Calculations on an O atom (bonded to 3 In; 2.99 Å from the defect) at an O vacancy (charge 0; the missing O was bonded to 3 In and 1 Zn; nearest metals In at 1.9 Å, In at 2.0 Å, In at 2.4 Å, Zn at 2.7 Å and Ga at 3.6 Å) in amorphous In-Ga-Zn oxide (In:Ga:Zn = 4:1:1) with HSE06 on r²SCAN geometries (remark: such values missed their lab check; a learned potential made the glass; it may ionize in a larger cell) yield a quadrupole coupling C_Q of ¹⁷O of 4.43 MHz.
Calculations on an O atom (bonded to 3 In and 1 Ga; to 3 In without the defect; 2.81 Å from the defect) at interstitial H (charge +1; as a hydroxyl; nearest metals In at 2.5 Å, In at 2.7 Å, In at 2.7 Å, Ga at 2.7 Å and Ga at 2.8 Å) in a-InGaZnO4 with HSE06 on r²SCAN geometries (remark: such values missed their lab check; a learned potential made the glass) yield a quadrupole coupling C_Q of ¹⁷O of 3.24 MHz.
With DFT-r2SCAN, we obtain for an O atom (bonded to 4 In; 2.58 Å from the defect) at interstitial H (charge -1; as H on metal; nearest metals In at 1.8 Å, In at 2.3 Å, In at 2.5 Å, In at 2.5 Å and In at 3.2 Å) in amorphous In2O3 (remark: such values missed their lab check; a learned potential made the glass; usually not the lowest form at this charge) a quadrupole coupling C_Q of ¹⁷O of -2.67 MHz and a field-gradient asymmetry η of 0.67.
Calculations on an O atom (bonded to 3 In and 1 Ga at 1.87 to 2.26 Å) in amorphous indium-gallium oxide (2:1 In:Ga) (melt-quench model no. 1, without defects) with LAK on r²SCAN geometries (remark: such values missed their lab check; a learned potential made the glass) yield a quadrupole coupling C_Q of ¹⁷O of -2.78 MHz.
Calculations on an O atom (bonded to 2 Ga and 1 Zn; 3.23 Å from the defect) at an O vacancy holding one H (charge -1; as H on metal; the missing O was bonded to 3 Ga; nearest metals Ga at 1.5 Å, Ga at 1.7 Å, Ga at 1.9 Å, Ga at 3.3 Å and Ga at 3.5 Å) in amorphous gallium-zinc oxide (5:1 Ga:Zn) with LAK on r²SCAN geometries (remark: such values missed their lab check; a learned potential made the glass; metals trap two of the electrons, and in HSE06 such forms are almost never as stable as charge +1) yield a quadrupole coupling C_Q of ¹⁷O of 3.17 MHz.
With HSE06 on r²SCAN geometries, we obtain for an O atom (bonded to 4 Zn; 2.38 Å from the defect) at interstitial H (charge +1; as a hydroxyl; nearest metals Zn at 2.3 Å, Zn at 2.4 Å, Zn at 2.4 Å, Zn at 2.5 Å and Zn at 2.9 Å) in amorphous indium-zinc oxide (1:5 In:Zn) (remark: such values missed their lab check; a learned potential made the glass; includes a lasting rearrangement of the glass; the sign means little, as η is near 1) a quadrupole coupling C_Q of ¹⁷O of -2.01 MHz.
With r²SCAN with semicore states, we obtain for an O atom (bonded to 1 In and 2 Ga at 1.85 to 2.10 Å) (the lower in coupling of 2 such) in amorphous oxide with a metal composition of In:Ga:Zn = 1:2:1 (melt-quench model no. 2, without defects) (remark: such values missed their lab check; a learned potential made the glass) a quadrupole coupling C_Q of ¹⁷O of 4.33 MHz.
With r²SCAN with semicore states, we obtain for an O atom (bonded to 3 In and 1 Zn at 1.99 to 2.26 Å) in amorphous oxide with a metal composition of In:Ga:Zn = 5:1:6 (melt-quench model no. 2, without defects) (remark: such values missed their lab check; a learned potential made the glass) a quadrupole coupling C_Q of ¹⁷O of 3.23 MHz.